Formula & System & Theory & Largest lasting moment of a d shell in the paramagnet [μB] & Largest instantaneous moment of a d shell [μB] \\
\hline
bcc Fe & tantalum substitutional (TaFe), 6.25% Ta & PBEsol+DMFT & 2.056 & 2.491 \\